Simulation summary

CsRb2I3 (cesium rubidium iodide) (P-3m1); PBEsol0; stiffness matrix element C33 14.62 GPa; stiffness matrix element C44 8.97 GPa; ν (Hill average) 0.296; longitudinal wave speed c_L in a polycrystal 2.184 km/s; shear sound speed (polycrystalline) 1.176 km/s; elastic-constant Debye temperature T_D 105.4 K
intermetallic SrLa2Zn3 (P4/mmm); hybrid DFT (HSE06); mean atomic volume 28 A^3/atom
GeO4Sr2 (P21/m); DFT-PBEsol (remark: without LO-TO splitting); highest phonon wavenumber at q = 0 (without LO–TO splitting) 726 cm⁻¹
ordered LiAlSe0.5Te1.5 (C2); TASK; CBM effective mass 0.39 mₑ
SnS2 (tin sulfide) (Fd-3m); hybrid DFT (HSE06); cell parameter a 10.42 Å; density ρ 4.288 g cm⁻³; average nearest-neighbor distance 2.567 Å; d_min(Sn–first shell) 2.567 Å; distance from Sn to its farthest first-shell neighbor 2.567 Å; vs experiment: SnS2 (P-3m1): density 4.6 g/cm³
AlB2P3 (P3m1), [0001] axis strained uniaxially by +0.75%; HSEsol; calculated E_gap 0.7 eV
intermetallic SrIrZn2 (R3m), ε_biax = -4.5% in the (0001) plane, all other strains zero; DFT-PBEsol; electronic density of states near the Fermi level (within about 0.2 eV) 0.395 states/eV per atom; Fermi-surface average of v_F 4.223 10⁵ m/s; energy relative to the unstrained structure 68.20 meV atom⁻¹; average in-plane stress (tensile positive) -11.83 GPa
Ag2Cl6GePb (R3); MACE-MPA-0 (machine-learned potential); stiffness matrix element C44 4.06 GPa; ν (Hill average) 0.352; longitudinal wave speed c_L in a polycrystal 2.171 km/s; shear sound speed (polycrystalline) 1.038 km/s; elastic-constant Debye temperature T_D 113.2 K
Cd2ZnO3 (cadmium zinc oxide) (Cc); DFT (r2SCAN); mean atomic volume 15 A^3/atom
ordered Sr2PBr0.5I0.5 (R-3m); DFT-PBEsol; bulk modulus B_0 32 GPa
PbBiVO5 (lead bismuth vanadium oxide) (P-1), 2.5 GPa; DFT (r2SCAN); static ε_r 28
LiO (lithium oxide) (P-62m), [1-100] axis strained uniaxially by +2%; PET-OMAD-S (machine-learned potential); energy relative to the unstrained structure 1.394 meV atom⁻¹; σ (uniaxial, tension positive) 2.751 GPa
MgNOY (Pmc21); DFT-PBEsol; softest optical mode frequency at q = 0 (negative if unstable) 106.7 cm⁻¹; orientationally averaged electronic relative permittivity ε_r,∞ 5.062; mean long-wavelength refractive index 2.250
intermetallic V5Ag (Cmmm); DFT (LDA); electronic density of states near the Fermi level (within about 0.2 eV) 0.964 states/eV per atom
ordered InAl0.5Ga0.5Se3 (P1); PET-OMat-S (machine-learned potential); bulk modulus B_0 21 GPa
intermetallic ScAlRh2 (Fm-3m), at the lattice parameters of ScZrRh2; rev-vdW-DF2; electronic density of states near the Fermi level (within about 0.2 eV) 0.295 states/eV per atom; Fermi-surface average of v_F 3.691 10⁵ m/s
MgRb2S4Si (I-42m); DFT (r2SCAN); E_f -1.4 eV/atom
Al2GeO8Sc2 (C2/m); DFT-PBEsol; orientationally averaged electronic relative permittivity ε_r,∞ 3.975; mean long-wavelength refractive index 1.994
Bi2CdGe (I-42d); DFT (r2SCAN) (remark: without LO-TO splitting); highest phonon wavenumber at q = 0 (without LO–TO splitting) 186 cm⁻¹
WMoSSe3 (P3m1); rVV10; mean atomic volume 21 A^3/atom
In4Bi3N (indium bismuth nitride) (P-43m); vdW-DF-cx; calculated E_gap 0.0 eV
Sb4Se3 (R-3m), at 3 GPa; r2SCAN+D3(BJ); mean atomic volume 26 A^3/atom
intermetallic SrLaAg2Ga2 (P-3m1), +2.4% strain along [11-20], no Poisson relaxation; vdW-DF-C09 (remark: doubtful: it relaxed to a cell whose proportions differ from the given one's by over 8%); calculated E_gap 0.0 eV
As2CNTi4 (P-3m1), at the lattice parameters of Ti4CSb2N; DFT (r2SCAN); average nearest-neighbor distance 2.338 Å; ⟨d_NN⟩ (As site, 12-fold coordination) 3.024 Å
Sc3ZnO (scandium zinc oxide) (Pm-3m); SevenNet-0 (machine-learned potential); mean atomic volume 17 A^3/atom
Cs2NiF5 (cesium nickel fluoride) (P4/mmm); hybrid DFT (HSE06); cell parameter a 6.450 Å; c 4.125 Å; density ρ 4.059 g cm⁻³; average nearest-neighbor distance 2.165 Å; d_min(Cs–first shell) 3.111 Å; distance from Cs to its farthest first-shell neighbor 3.225 Å
AsInS4 (I-4); DFT (r2SCAN); calculated E_g (direct) 2.680 eV
intermetallic Nb3W2Mo (P2/m), [001] axis strained uniaxially by +0.75%; PET-OMat-S (machine-learned potential); mean atomic volume 17 A^3/atom
ordered Ba0.5Sr0.5HfO3 (Imm2); hybrid DFT (HSE06); density ρ 7.965 g cm⁻³; average nearest-neighbor distance 2.193 Å; cell parameter a 5.854 Å; length of lattice vector b 8.241 Å; c 5.860 Å; ⟨d_NN⟩ (Hf site, 6-fold coordination) 2.085 Å
ordered CsK0.5Rb0.5PtC2 (Cm), -1% biaxial strain parallel to (010); DFT-PBEsol; softest optical mode frequency at q = 0 (negative if unstable) 25.13 cm⁻¹
InNO2Zn2 (Cmc21); hybrid DFT (HSE06); mean atomic volume 13 A^3/atom
Mg2ZnCdSe4 (Cm); DFT (r2SCAN); hole effective mass m_h* harmonically averaged over directions 0.462 mₑ; highest zone-center phonon frequency of the computed cell 297.6 cm⁻¹; enthalpy of mixing ΔH_mix from the Cm end members MgCdSe2 and MgZnSe2 6.420 meV atom⁻¹